Simulation summary

| Crystal | Space group | Theory | Result |
|---|---|---|---|
| Fe6Pt4NiPd | I4/mmm | PET-OMat-S (machine-learned potential) | shear modulus (Hill average) 84.51 GPa; Young's modulus (Hill average) 214.9 GPa; highest zone-centre vibration of the computed cell 249.5 cm⁻¹; energy of mixing from Fe3Pt2Pd and Fe3Pt2Ni in the P4/mmm structure 4.394 meV/atom; Poisson's ratio (Hill average) 0.272; longitudinal speed of sound in a polycrystal 4.537 km/s |
| BaCaAg2AsP | C2/m | PET-MAD-S 1.6 (machine-learned potential) | shear modulus (Hill average) 32.91 GPa; Young's modulus (Hill average) 82.62 GPa; highest zone-centre vibration of the computed cell 258.9 cm⁻¹; energy of mixing from BaCaAg2As2 and BaCaAg2P2 in the P-3m1 structure 1.769 meV/atom; Poisson's ratio (Hill average) 0.255; longitudinal speed of sound in a polycrystal 4.182 km/s |
| MoIrGe | F-43m | PET-MAD-S 1.6 (machine-learned potential) | shear modulus (Hill average) 44.05 GPa; Young's modulus (Hill average) 121.5 GPa; elastic constant C11 206.5 GPa; elastic constant C12 147.8 GPa; elastic constant C44 57.82 GPa; Poisson's ratio (Hill average) 0.379 |
| Ca2CdWO6 | R3 | CHGNet 0.3.0+D3(BJ) (machine-learned potential) | shear modulus (Hill average) 31.49 GPa; Young's modulus (Hill average) 85.24 GPa; elastic constant C11 171.8 GPa; elastic constant C12 106.4 GPa; elastic constant C13 67.34 GPa; elastic constant C33 102.0 GPa |
| K2CdSiSe4 | I-42m | PET-OMAD-S (machine-learned potential) | shear modulus (Hill average) 11.94 GPa; Young's modulus (Hill average) 30.64 GPa; elastic constant C11 40.38 GPa; elastic constant C12 12.44 GPa; elastic constant C13 9.85 GPa; elastic constant C33 72.86 GPa |
| SrCaAg2Ni2Si4 | C222 | MACE-MPA-0 (machine-learned potential) | shear modulus (Hill average) 43.01 GPa; Young's modulus (Hill average) 110.4 GPa; Poisson's ratio (Hill average) 0.283; longitudinal speed of sound in a polycrystal 5.184 km/s; transverse speed of sound in a polycrystal 2.851 km/s; elastic Debye temperature 361.1 K |
| Cs3Au2Br | P4/mmm | MACE-MPA-0 (machine-learned potential) | shear modulus (Hill average) 5.84 GPa; Young's modulus (Hill average) 15.02 GPa; elastic constant C11 22.68 GPa; elastic constant C12 5.69 GPa; elastic constant C13 6.97 GPa; elastic constant C33 21.10 GPa |
| In4BAsP2Sb2 | Cm | PET-MAD-S 1.6+D3(BJ) (machine-learned potential) | shear modulus (Hill average) 31.58 GPa; Young's modulus (Hill average) 81.22 GPa; highest zone-centre vibration of the computed cell 642.3 cm⁻¹; energy of mixing from In4BAs3Sb2 and In4BP3Sb2 in the Cm structure -2.316 meV/atom; Poisson's ratio (Hill average) 0.286; Vickers hardness (empirical estimate) 4.769 GPa |